Computed values

An O atom (neighbours Zn at 1.94 Å (which has 4 O), Zn at 2.05 Å (5 O), In at 2.18 Å (5 O), In at 2.24 Å (6 O)) in amorphous indium zinc oxide with an atomic In:Zn ratio of 1:2 (defect-free, quenched sample 5, 1 eV broadening, energy scale calibrated to ZnO's measured peak) was studied in r2SCAN with a full core hole (remark: such values missed their lab check; a learned potential made the glass), where its onset energy of the oxygen K-edge NEXAFS spectrum at the 0.25 Mb level equals 531.78 eV, its center of mass of the O K-edge XAS spectrum between 528 and 548 eV equals 538.24 eV, its E_peak (O K-edge XAS, peak 1 of 3) equals 534.0 eV, its energy of the 2nd of 3 peaks in the O K-edge XANES equals 538.1 eV and its O K-edge absorption peak energy (3rd of 3 peaks) equals 543.9 eV.
an O3≡Si• dangling bond near the SiO₂/Si(110) interface (4.3 Å into the amorphous SiO2 from interface 2, total charge 0, reaction: Si-H + H2O → Si-OH + H2) was studied in HSE06 (remark: one path at one site in one model; may include a change elsewhere in the stack; not checked against measurements), where its back-reaction barrier, Eb,rev equals 2.11 eV.
Within optB88-vdW on rev-vdW-DF2 geometries, an ordered monolayer of the alcohol C10H5F17O (R-OH → RO* + H*, R = 1H,1H,2H,2H-perfluorodecyl, H* on a surface anion) on bare GaN(10-10) (remark: this kind of calculation missed its lab check) is found to have a SAM packing density with the lowest energy per adsorbate (2.03 vs 2.43 vs 3.04) of 2.03 molecules/nm².
Within HSE06, Sc on Zn's site in zinc-blende ZnS (F-43m) (with the pure elements as reservoirs) (remark: a hybrid suits this metal reservoir poorly; not checked against measurements) is found to have a ΔHf (EF = E_VBM + Eg/2) of -1.78 eV, a ground-state defect charge for EF − EV = Eg/2 of 1 e, a charge-state +1 formation energy (EF at the VB maximum) of -3.47 eV and a charge-state 0 formation energy (EF at the VB maximum) of -0.42 eV.
The Ta_{Hf}–Mg_{Hf} pair in ferroelectric orthorhombic HfO₂ (charge 0, spin 1/2, about C1 symmetry, nucleus: Mg with 7 O at 2.10 to 2.44 Å, part of the defect, 2.1 Å from the atom with the most spin) was studied in DD-PBE0 on HSE06 geometries (remark: this charge is never the stable one; the electron may be partly the host's own; the isotropic part lacks core polarization), where its isotropic hyperfine constant a(²⁵Mg) equals 2.71 MHz and its anisotropic ²⁵Mg hyperfine coupling constant b (A∥ = a + 2b) equals -0.24 MHz.
An O atom (bonded to 2 Ga and 1 Zn; 2.92 Å from the defect) at an O vacancy with one H 3.5 Å away (charge -1; as H on metal; the missing O was bonded to 2 Ga and 1 Zn; the metals nearest to the vacant site are Ga at 1.3 Å, Ga at 1.8 Å, Zn at 2.1 Å, Ga at 3.2 Å and Ga at 3.5 Å) in amorphous Ga-Zn oxide (Ga:Zn = 2:1) was studied in HSE06 on r2SCAN geometries (remark: such values missed their lab check; a learned potential made the glass; metals trap two of the electrons), where its ¹⁷O NMR quadrupolar coupling parameter C_Q equals 5.27 MHz.
An H on metal at an O vacancy holding two H (charge 0) in amorphous In2O3 was studied in LAK on r2SCAN geometries (remark: such values missed their lab check, which had only other elements; a learned potential made the glass; some sites aren't minima in HSE06; some sites include a lasting rearrangement of the glass), where its ²H C_Q magnitude (mean of 14 sites) equals 0.052 MHz, its lower end of the range of ²H C_Q magnitudes at 14 sites equals 0.021 MHz, its ²H quadrupole coupling e²qQ/h (C_Q), largest magnitude among 14 sites equals 0.071 MHz, its ²H C_Q magnitude std. dev. (1σ, 14 sites) equals 0.012 MHz, its average of abs(C_Q) for hydrogen-2 over the 8 sites where it is bound to 2 In equals 0.057 MHz and its average of abs(C_Q) for hydrogen-2 over the 4 sites where it is bound to 3 In equals 0.041 MHz.
Within r2SCAN with a full core hole, an O atom (neighbours Ga at 1.93 Å (which has 4 O), Zn at 1.98 Å (4 O), In at 2.27 Å (5 O), In at 2.31 Å (6 O); 2.77 Å from the defect) at an O vacancy (charge +2; the missing O was bonded to 2 In, 1 Ga and 1 Zn; nearest metals In at 1.9 Å, Ga at 2.0 Å, In at 2.6 Å, In at 2.9 Å and Zn at 3.2 Å) in amorphous mixed oxide of indium, gallium and zinc in the atomic proportions 3:1:2 (1 eV broadening, energy scale calibrated to ZnO's measured peak) (remark: not checked against measurements; a learned potential made the glass; includes a lasting rearrangement of the glass) is found to have an absorption cross-section at the only O K-edge peak of 1.08 Mb.
Within RPBE//rev-vdW-DF2, Hf(N(CH₃)₂)* + H* → Hf* + HN(CH₃)₂* on Hf/N-terminated HfN(100) (remark: the saddle is only one stage's, and another may be higher; DFT didn't follow the whole path) is found to have an Ea relative to separately adsorbed reactants of 1.82 eV.
Within a mean-field microkinetic model on rev-vdW-DF2 (worse than guessing on published processes), thermal ALD of ZrSi2 on Si-terminated ZrSi2(021) (axes c < a < b) from Zr(CH3O)(MeCp)2(CH3), then SiHCl3, then H2 (doses: 10 Pa for 2 s then 100 Pa for 10 s then 100 Pa for 10 s, with 5 s purges) (remark: this model missed its lab check; the model has no sink for the precursor's carbon, so any that stays limits growth; some by-products' volatility is assumed; saturation is unsure, as dense layers rebuild the surface; no growth of ZrSi2, with solid SiC favoured; that may be false, as this functional puts deposition too far uphill) is found to have a net number of Si atoms deposited per unit area per cycle at 100 °C of 0.00 atoms/nm² and a net number of Zr atoms deposited per unit area per cycle at 100 °C of 0.00 atoms/nm².
An In atom (with a share of the trapped electrons; neighbours O at 2.19, 2.19, 2.20 and 2.23 Å; nearest metal In at 2.77 Å; 4.04 Å from the defect) at interstitial H (charge -1; as a hydroxyl; nearest metals Ga at 2.4 Å, In at 2.7 Å, In at 2.8 Å, Ga at 2.8 Å and In at 3.0 Å) in amorphous In-Ga oxide (In:Ga = 2:1) was studied in LAK on r2SCAN geometries (remark: such values missed their lab check, which had only other elements; a learned potential made the glass; it may ionize in a larger cell; metals trap two of the electrons, and in HSE06 such forms are almost never as stable as charge +1), where its C_Q (e²qQ/h) of ¹¹⁵In equals 189 MHz and its asymmetry parameter of the nuclear quadrupole interaction equals 0.77.
Within r2SCAN, TiN (Fm3̄m) (in shear on (111) along [1-10], other stresses relaxed) (remark: past the first instability in r2SCAN) is found to have a true (Cauchy) shear stress when sheared by 21% of 33.6 GPa, a true (Cauchy) shear stress when sheared by 24.5% of 34.6 GPa and a true (Cauchy) shear stress when sheared by 28% of 33.9 GPa.
cleavage of SiH₂I₂* into SiHI₂* + H* on a tetragonal MoSi₂(112) slab terminated by Si and pre-covered by 4.0 N(CH₃)₂ per nm² (1.24 nm² cell) was studied in RPBE//rev-vdW-DF2 (remark: the surface itself rearranges), where its reverse barrier referenced to the products adsorbed separately equals 0.84 eV.
Within optB88-vdW//rev-vdW-DF2, CHCCHCC* on Al-terminated NiAl(100) (remark: the same calculation in rev-vdW-DF2 missed its lab check) is found to have an E_form using CH₄ gas and H₂ gas as references of 5.79 eV.
Within LDA, the polar Pca2₁ phase of ZrO₂ with 6.25 cat.% La and H on 3.12% of anion sites (stress-free, one quasi-random Zr30La2O62H2 cell, uniform polarization reversal with oxygen crossing the cation planes, through Pbcm) (remark: the same calculation in r2SCAN+rVV10 missed its lab check; real films switch at far lower fields) is found to have a forward intrinsic coercive field (maximum-slope estimate from the switching path) of 14.4 MV/cm and an ideal coercive field from the steepest point of the switching energy profile, backward of 14.4 MV/cm.
Within G0W0@ωB97X-D3(BJ)//ωB97X-D3(BJ), gaseous MoOF (name: fluorooxomolybdenum) (remark: not checked against measurements) is found to have a binding energy of occupied level 7 counted down from the HOMO, degenerate levels counted once of 15.2 eV, a binding energy of occupied level 8 counted down from the HOMO, degenerate levels counted once of 16.0 eV, a binding energy of occupied level 9 counted down from the HOMO, degenerate levels counted once of 28.4 eV and a binding energy of occupied level 10 counted down from the HOMO, degenerate levels counted once of 35.5 eV.